Computed values

| formula | space group | case | functional | remark | result |
|---|---|---|---|---|---|
| electrode reaction [WO2F4]²⁻ + H⁺ + e⁻ = [WOF4(OH)]²⁻ (aq) | - | - | ωB97M-V/SMD//B3LYP-D4 with no outer waters | this method missed its lab check; the method's mean absolute error on like measurements is 0.49 V | standard redox potential (vs. SHE) -0.42 V |
| cubic diamond (C) | - | Al(C)-Si(C) associate, charge +1, atom: C with 3 C at 1.52 to 1.54 Å and 1 Si at 1.79 Å, 1.8 Å from the defect | r²SCAN ΔSCF | such values missed their lab check; one k-point can split like atoms by about 0.3 eV | C 1s XPS chemical shift relative to the defect-free host -0.68 eV; initial-state contribution to the C 1s core-level shift relative to the perfect crystal -0.65 eV; screening contribution to the C 1s binding-energy shift with respect to the pristine crystal -0.03 eV |
| zero-bias MIM junction of FE Hf0.5Zr0.5O2(001) (Pca2_1) with Mo(110) on both sides | - | 8 cation planes thick, ordered alloy, epitaxially strained bcc Mo, ideally abrupt interfaces, single polar domain, polarization with cubic fluorite as zero, directed toward the top, extra O atom between bottom-counted cation planes 5 and 6, one per 79 Å², neutral | r²SCAN+rVV10 | not checked against measurements; the added atom left the layer that it was put in; the defect may be spread over several sites | shortest relaxed distance from the inserted O to a Zr 2.02 Å; distance from the added O to the nearest O (after relaxation) 2.52 Å; shortest relaxed distance from the inserted O to a Hf 2.01 Å |
| a free-standing (112) film of 8 cation layers cut from tetragonal (P42/nmc) ZrO2 | - | indexed on a 3.6 × 3.6 × 5.2 Å cell, with 2 H2O taken up on each face per 37 Å² cell | one-shot HSE06 on r²SCAN+rVV10 orbitals and geometries | not checked against measurements; the bare film is only metastable; it may have no barrier to the lower form; sensitive to the arrangement of H; only metastable | ΔIP vs. bare film (bulk VBM reference, mean of both surfaces) -0.12 eV |
| zinc-blende SiGe | F-43m | vacancy of Si next to interstitial O, an ordered alloy, net spin 0 μB at charge 0 and 1 μB at charge -1 | HISS | the same atoms are lower as another defect; this method missed its lab check | acceptor ionization energy (-1/0) 0.65 eV; trap depth Ec − Et (-1/0) 0.70 eV |
| adsorbate-free monoclinic HfO2(-111) | - | one impact of a neutral 25 eV Ar atom, 75° off-normal incidence, trajectory 1.67 Å from Hf 0.9 Å beneath the top and 1.94 Å from O 0.4 Å beneath the top, 0 K substrate | r²SCAN molecular dynamics | the total energy wasn't well conserved; one trajectory, not a mean | max. recoil KE of any O slab atom 0.37 eV; max. recoil KE of any Hf slab atom 0.38 eV |
| α-cristobalite SiO2(101) with 4.9 single silanols per nm² | - | band of the rock of CH3 bonded to two Al (the lower in wavenumber of 2 such; one mode per cell) at the reacting site after the step O-SiMe3* + Al2Me6 → O-Al2Me5* + SiMe4 (earlier: SiMe3(NMe2) binds at O-H and loses NMe2 as HNMe2), 1.6 nm² cell | GGA-PBEsol | such values missed their lab check in r2SCAN+rVV10; the product may have lower forms | band position (harmonic approximation) 805 cm^-1 |
| rutile TiO2 | - | W(Ti), charge 0, spin 1, about Cs symmetry, nucleus: Ti with 6 O at 1.99 to 2.06 Å, with the most spin | PBEsol on HSE06 geometries | - | net spin within the atom's Voronoi cell 0.407 electrons |
| amorphous oxide of In and Ga in the atomic ratio 3:1 | - | O atom (bonded to 4 In; 2.39 Å from the defect) at an O vacancy with one H 3.2 Å away (charge -1; as H on metal; the missing O was bonded to 4 In; the metals nearest to the vacant site are In at 1.8 Å, In at 1.8 Å, In at 2.4 Å, In at 3.8 Å and In at 3.8 Å) | r²SCAN | such values missed their lab check; a learned potential made the glass; metals trap two of the electrons, and in HSE06 such forms are almost never as stable as charge +1 | oxygen-17 quadrupolar coupling C_Q -2.62 MHz; EFG asymmetry parameter η 0.70 |
| InAl3P4 | P-43m | Co on In's site, an ordered alloy, in the growth that favours it most, with chemical potentials relative to the elements of -0.53 eV for Co and -0.24 eV for In | r²SCAN with HSE06 band edges | not checked against measurements | defect formation energy ΔHD,q (q = +2, EF = EV) 1.76 eV; defect formation energy ΔHD,q (q = +1, EF = EV) 1.69 eV; defect formation energy ΔHD,q (q = 0, EF = EV) 2.07 eV; defect formation energy ΔHD,q (q = -1, EF = EV) 2.74 eV; defect formation energy ΔHD,q (q = -2, EF = EV) 5.25 eV; formation energy with the Fermi level at midgap 1.54 eV |
| a single In adatom on Si(100)-(2×1), with one Cl on each dimer atom | - | - | r²SCAN+rVV10 | may depend on the cell and k-mesh | d_min(adatom–Cl) at the saddle point of the lowest-energy hopping path 2.76 Å; zTS − z_top(clean) for the lowest-barrier hop 1.89 Å; q_Bader at the saddle point of the easiest hop 0.78 e; magnitude of the adatom's Hirshfeld magnetic moment (spin only) at the easiest hop's transition state 0.00 μ_B |
| SiOCN glass (H atomic fraction 11%, model stoichiometry Si40O40N18C10H14) | - | reaction Si-C + CH3OH → Si-OCH3 + H-C of one molecule with one Si-C bond, one representative 1.88 Å bond forming angles of 106°, 106° and 129° at C, with 2 O, 1 N and 1 C substituents on the attacked Si and 2 H and 2 Si on the leaving C | r²SCAN+rVV10 | not checked against measurements; the glass is a bond-switching model | encounter complex energy relative to the infinitely separated molecule and glass -0.03 eV |
| tetragonal Ru2Al3 | No. 139 | manganese diffusion via vacancies, Ru-site species + V_Ru pair, chemical-potential range cut off by elemental precipitation or spontaneous vacancies, stability against other compounds not imposed | r²SCAN | this method missed its lab check; an upper bound; diffusion in real samples may be far faster | activation energy of diffusion with equilibrium vacancies, Ru-rich 5.87 eV; activation energy of diffusion with equilibrium vacancies, Al-rich 3.95 eV |
| clean W(110) surface | - | C atom (in C8H13Pt; bonded to H and 2 C) of reacted Pt(MeCp)Me3 (split into C8H13Pt (on W) and CH3 (on W)), adsorbate coverage of 0.88 per nm² | r²SCAN ΔSCF on r²SCAN+rVV10 geometries | not checked against measurements; other products may be lower | core-level C 1s binding-energy shift (relative to C bonded to H, 2 C and Pt in gaseous Pt(MeCp)Me3, a mean over 2 such atoms, after adding the adsorbate-free surface's work function) -1.71 eV; initial-state part of the C 1s shift (relative to C bonded to H, 2 C and Pt in gaseous Pt(MeCp)Me3, a mean over 2 such atoms, after adding the adsorbate-free surface's work function) 1.31 eV; final-state (screening) part of the C 1s shift (relative to C bonded to H, 2 C and Pt in gaseous Pt(MeCp)Me3, a mean over 2 such atoms, after adding the adsorbate-free surface's work function) -3.02 eV |
| SiC | F-43m | in tension along [210], other stresses relaxed | RPBE | not checked against measurements | ε_eng at peak tensile stress 27.5 % |
| beta-Si3N4 | - | Ir(Si), charge -2, spin 1/2, about C1 symmetry, nucleus: Si with 4 N at 1.66 to 1.78 Å, 2.78 Å from the atom with the most spin | HSE06 | the ground state is unsure; the isotropic part lacks core polarization | ²⁹Si isotropic hf coupling (Axx + Ayy + Azz)/3 8.88 MHz; A_dip(²⁹Si) (A∥ = A_iso + 2A_dip) -1.73 MHz |